Task: estimate the PET-MAD-S 1.6 (machine-learned potential) result for orthorhombic barium zinc cadmium germanide Ba2ZnCd3Ge4 (C222) (at the lattice parameters of Ba2MgCd3Ge4).
Answer: lowest zone-center optical phonon frequency (negative if imaginary) 28.51 1/cm

Task: estimate the GAM result for inverse perovskite SnCa3O (-4.5% [111] uniaxial strain).
Answer: lowest zone-center optical phonon frequency (negative if imaginary) 122.5 1/cm

Task: estimate the PBEsol result for orthorhombic Hg2MgSe2Te (Imm2).
Answer: lowest zone-center optical phonon frequency (negative if imaginary) 23.23 1/cm

Task: estimate the HSE06 result for tetragonal Na2Ca2SeTeF2 (P4mm).
Answer: lowest zone-center optical phonon frequency (negative if imaginary) 53.17 1/cm

Task: estimate the PBEsol result for trigonal Ga2In2As3Sb (P3m1) (-1.6% [1-100] uniaxial strain).
Answer: lowest zone-center optical phonon frequency (negative if imaginary) 26.83 1/cm

Task: estimate the PET-OMat-S (machine-learned potential) result for monoclinic PdCu2 intermetallic (C2/m) (at 2 GPa).
Answer: lowest zone-center optical phonon frequency (negative if imaginary) 108.0 1/cm

Task: estimate the HSE12s result for rhombohedral strontium carbonate (R3m) (under uniaxial strain of +2% in the [1-100] direction, other dimensions fixed).
Answer: lowest zone-center optical phonon frequency (negative if imaginary) 75.67 1/cm

Task: estimate the HSE06+D3(BJ) result for monoclinic magnesium lead iodide MgPb2I6 (C2/m).
Answer: lowest zone-center optical phonon frequency (negative if imaginary) 11.68 1/cm

Q: What does HSE06 give for trigonal molybdenum aluminum germanide MoAlGe (P3212)?
A: The lowest zone-center optical phonon frequency (negative if imaginary) is 98.64 1/cm.

Q: What does PBEsol give for rhombohedral Ba2STe (R3m)?
A: The lowest zone-center optical phonon frequency (negative if imaginary) is 17.20 1/cm.

Task: estimate the PBEsol result for rhombohedral In4P3Sb (R3m) (at the lattice parameters of In4As3Sb).
Answer: lowest zone-center optical phonon frequency (negative if imaginary) 34.70 1/cm

Task: estimate the SOGGA result for cubic TiIr2Al intermetallic (Fm-3m).
Answer: lowest zone-center optical phonon frequency (negative if imaginary) 69.94 1/cm

Task: estimate the r²SCAN result for CdSiBi2 (I-42d) (-1% uniaxial strain along [100]).
Answer: lowest zone-center optical phonon frequency (negative if imaginary) 16.61 1/cm

Task: estimate the PET-OMAD-S (machine-learned potential) result for trigonal SnNa2STe2 (P3m1).
Answer: lowest zone-center optical phonon frequency (negative if imaginary) 41.12 1/cm

Q: What does HSE06 give for cubic titanium manganese rhodium germanide TiMnRhGe (F-43m) (-1.6% (001) biaxial strain)?
A: The lowest zone-center optical phonon frequency (negative if imaginary) is 224.3 1/cm.

Task: estimate the r2SCAN+D3(BJ)-ATM result for rhombohedral strontium bismuth zirconium oxide SrBi2ZrO6 (R3).
Answer: lowest zone-center optical phonon frequency (negative if imaginary) 75.74 1/cm, average electronic part of the relative permittivity 5.144, n_∞ (orientational average) 2.268 and extraordinary minus ordinary refractive index -0.081

Task: estimate the PET-OMAD-S+D3(BJ) (machine-learned potential) result for trigonal Cd3MgSeTe3 (P3m1).
Answer: lowest zone-center optical phonon frequency (negative if imaginary) 21.53 1/cm, average lattice thermal conductivity at 300 K 2.778 W m⁻¹ K⁻¹, κ_L (⊥ c, 300 K) 3.001 W m⁻¹ K⁻¹, κ_L,c(300 K) 2.331 W m⁻¹ K⁻¹ and direction-averaged lattice contribution to the thermal conductivity at 300 K with every element isotopically pure 2.816 W m⁻¹ K⁻¹

Q: What does PET-OMat-S (machine-learned potential) give for K2AgI2Br (Immm)?
A: The lowest zone-center optical phonon frequency (negative if imaginary) is -50.41 1/cm.

Task: estimate the WC result for monoclinic Mg2AgZn2Hg intermetallic (C2/m).
Answer: lowest zone-center optical phonon frequency (negative if imaginary) -25.55 1/cm

Task: estimate the r²SCAN result for Al3P2Sb (P3m1) (-0.8% uniaxial strain along [11-20]).
Answer: lowest zone-center optical phonon frequency (negative if imaginary) 66.08 1/cm, average lattice thermal conductivity at 300 K 34.17 W m⁻¹ K⁻¹, κ_L (⊥ c, 300 K) 41.90 W m⁻¹ K⁻¹, κ_L,c(300 K) 18.71 W m⁻¹ K⁻¹ and direction-averaged lattice contribution to the thermal conductivity at 300 K with every element isotopically pure 34.67 W m⁻¹ K⁻¹

Task: estimate the LDA result for rhombohedral Sb2Al2PAs3 (R3m).
Answer: lowest zone-center optical phonon frequency (negative if imaginary) -36.66 1/cm

Task: estimate the SevenNet-0 (machine-learned potential) result for WRuIrCu (Pmmm).
Answer: lowest zone-center optical phonon frequency (negative if imaginary) 55.72 1/cm

Q: What does r2SCAN+D3(BJ) give for WMoSe4 (Cm) (at 6 GPa)?
A: The lowest zone-center optical phonon frequency (negative if imaginary) is 106.7 1/cm.

Task: estimate the HSE06 result for orthorhombic RuPtCuAl intermetallic (Pmmm).
Answer: lowest zone-center optical phonon frequency (negative if imaginary) 102.0 1/cm